First-principles data

We ran r²SCAN on VCr$_{2}$MnO$_{8}$ in Cmmm and found that its mean Mn spin magnetic moment including the spin polarization it induces is 2.78 μ_B, its mean Cr spin magnetic moment including the spin polarization it induces is 2.33 μ_B and its mean V spin magnetic moment including the spin polarization it induces is 0.33 μ_B. We ran r²SCAN on Al$_{12}$Mn in Im$\bar{3}$ and found that its mean Mn spin magnetic moment including the spin polarization it induces is 1.12 μ_B. We ran r²SCAN on IrCoLa$_{2}$ in Amm2 and found that its mean Co spin magnetic moment including the spin polarization it induces is 0.88 μ_B. When MnCr$_{5}$Nb$_{6}$ in Immm is calculated with r²SCAN, the mean Mn spin magnetic moment including the spin polarization it induces is 0.65 μ_B. We ran r²SCAN on IrCr$_{4}$Mo in F$\bar{4}$3m (remark: The state that began with all its spins parallel has lost its moments, and lies 1.9 meV per spin above this order in r2SCAN, which is far less than parallel spins do in the model. So its spins don't follow the model, and none of these values can be relied on) and found that its mean Cr spin magnetic moment including the spin polarization it induces is 0.53 μ_B. When ScCo4Al3 in P4/mmm is calculated with r²SCAN (remark: The state that began with all its spins parallel has moments of quite other sizes, and lies 25 meV per spin above this order in r2SCAN, which is far less than in the model. So its spins don't follow the model, and none of these values can be relied on), the mean Co spin magnetic moment including the spin polarization it induces is 0.44 μ_B. When ZnCo$_{6}$La$_{12}$ in Im$\bar{3}$ is calculated with r²SCAN, the mean Co spin magnetic moment including the spin polarization it induces is 0.70 μ_B.